{"formula": "InAl3P2As2", "sg": "R3m", "xc": "DSH", "computed largest energy gap near the Fermi level [eV]": 2.197, "computed occupied-unoccupied gap [eV]": 2.197}
{"formula": "Zr3Ag5", "sg": "P4/mmm", "case": "(110) surface, 7.1 Å film", "xc": "HSE06", "computed bandgap energy [eV]": 0.00}